Simulation summary

compound; symmetry; case; functional; remark; critical defect concentration for a 10% drop in κ_L at 300 K [cm⁻³]; critical defect concentration for a 50% drop in κ_L at 300 K [cm⁻³]
zinc-blende GaAs; F-43m; substitutional Sn impurity at the As site (Sn_{As}), q = -1, without phonon-carrier scattering; HSE06 (partly with r2SCAN force constants) + T-matrix and Boltzmann transport; "the same calculation in r2SCAN missed its lab check on dopants that give free carriers; the defect's scattering is probably a little low"; 2.2e+19; 4.5e+20
3C-GaP; -; substitutional Ta impurity at the Ga site (Ta_{Ga}), charge q = 0, 2S = 2; PBEsol (partly with r2SCAN force constants) + T-matrix and Boltzmann transport; "the same calculation in r2SCAN missed its lab check; leaves out scattering by the defect's spin or reorientation; from a small supercell, whose images affect the defect strongly"; 1.4e+18; 3.3e+19
sapphire (Al2O3); -; substitutional N impurity at the O site (N_{O}), orientationally averaged, +5 charge state, N displaced on relaxation into an interstitial–vacancy-like pair, without phonon–carrier scattering; HSE06 (partly with r2SCAN force constants) + T-matrix and Boltzmann transport; "the same calculation in r2SCAN missed its lab check on dopants that give free carriers; the defect's scattering is probably a little low"; 1.6e+19; 2.4e+20
ZB InAs; -; substitutional Si impurity at the In site (Si_{In}), q = +1, without phonon-carrier scattering; HSE06 (partly with r2SCAN force constants) + T-matrix and Boltzmann transport; "the same calculation in r2SCAN missed its lab check on dopants that give free carriers; the defect's scattering is probably a little low"; 2.2e+19; 3.4e+20
AlSb; F-43m; O on Sb's site, charge -1, O relaxed off the site, no free-carrier scattering; PBEsol (partly with r2SCAN force constants) + T-matrix and Boltzmann transport; "the same calculation in r2SCAN missed its lab check on dopants that give free carriers; the defect's scattering is probably a little low"; 2e+18; 2.7e+19
zinc-blende GeSi; F-43m; Bi on Ge's site, ordered model, charge +1, no free-carrier scattering; HSE06 (partly with r2SCAN force constants) + T-matrix and Boltzmann transport; "the same calculation in r2SCAN missed its lab check on dopants that give free carriers; the real, disordered material conducts heat much less well"; 1.1e+18; 3.4e+19
4H-SiC; -; substitutional Li impurity at the Si site (Li_{Si}), defects of charge -3 on quasi-cubic Si sites of the 4H lattice, mean over crystal directions, ignoring scattering by free carriers; PBEsol (partly with r2SCAN force constants) + T-matrix and Boltzmann transport; "the same calculation in r2SCAN missed its lab check on dopants that give free carriers; the defect's scattering is probably a little low"; 1.4e+19; 2e+20
C; Fd-3m; Ti on C's site, neutral; HSE06 (partly with r2SCAN force constants) + T-matrix and Boltzmann transport; "the same calculation in r2SCAN missed its lab check; from a small supercell, whose images affect the defect strongly"; 1.2e+18; 1.7e+19
β-Si3N4; -; substitutional In impurity at the Si site (In_{Si}), orientationally averaged, -3 charge state, In displaced on relaxation into an interstitial–vacancy-like pair, without phonon–carrier scattering; PBEsol (partly with r2SCAN force constants) + T-matrix and Boltzmann transport; "the same calculation in r2SCAN missed its lab check on dopants that give free carriers; the defect's scattering is probably a little low; this method makes the pure crystal's conductivity far too high; a defect's relative effect may be much too large"; 2.2e+18; 3.3e+19
c-Si; -; interstitial H atom (H_{i}), q = -1, without phonon-carrier scattering; PBEsol (partly with r2SCAN force constants) + T-matrix and Boltzmann transport; "the same calculation in r2SCAN missed its lab check on dopants that give free carriers; from a small supercell, whose images affect the defect strongly"; 2.2e+19; 6.4e+20
zinc-blende AlAs; -; substitutional C impurity at the Al site (C_{Al}), q = +1, without phonon-carrier scattering; r2SCAN + T-matrix and Boltzmann transport; "this method missed its lab check on dopants that give free carriers; the defect's scattering is probably a little low"; 5.6e+18; 9.6e+19
c-BP; -; substitutional Mg impurity at the B site (Mg_{B}), q = -1, without phonon-carrier scattering; PBEsol (partly with r2SCAN force constants) + T-matrix and Boltzmann transport; the same calculation in r2SCAN missed its lab check on dopants that give free carriers; 1.5e+18; 3.2e+19